Computed values

## HfSi3O8 in C2/m, no. 12
HSE06@PBE results
calculated largest spacing between adjacent energy levels near the Fermi level: 5.513 eV
calculated E_gap (HOMO-LUMO): 5.513 eV

## ordered Ge0.25Si0.75O2 in P-4, no. 81, B_{Si} (site 2 of 2), site fraction 1/6
PBEsol results
calculated largest spacing between adjacent energy levels near the Fermi level: 4.377 eV
calculated E_gap (HOMO-LUMO): 0.280 eV

## cadmium zinc telluride Cd2ZnTe3 in P3m1, no. 156, Li_{Zn}, site fraction 1/4
revPBE results
calculated largest spacing between adjacent energy levels near the Fermi level: 0.987 eV
calculated E_gap (HOMO-LUMO): 0.000 eV

## ordered AlAs0.5Sb0.5 in P2, no. 3
LDA results
calculated largest spacing between adjacent energy levels near the Fermi level: 1.169 eV
calculated E_gap (HOMO-LUMO): 1.169 eV